monoclinic ZrO2, Pb incorporated on the Zr sublattice (Pb_{Zr}), N↑ − N↓ equivalent to 0 μB at q = 0 and 1 μB at q = -1; DD-r²SCAN (remark: one charge is never the lowest (negative U); such barriers missed their lab check, and real ones can be far lower); Marcus activation energy for electron capture by the defect in charge state 0: 0.30 eV